{"formula": "NiAs2", "sg": "#205", "case": "at the lattice parameters of PtAs2", "xc": "DFT (PBEsol)", "near-Fermi-level density of states (DOS, window half-width ≈ 0.4 eV) [states/eV per atom]": 0.409}